First-principles data

compound & system & theory & remark & ⟨ICOHP⟩ of intact Ga–As back bonds, before modification, surface Ga sites taking up 1 added H [eV] & back-bond strength as mean ICOHP after modification, intact Ga–As bonds of surface Ga bonded to 1 added H [eV] \\
\hline
H-covered GaAs(110) at a coverage of 4.4 H atoms/nm², starting from the clean surface & surface area of 1.35 nm² per cell & r2SCAN+rVV10 & from a provisional projection & -5.45 & -4.81 \\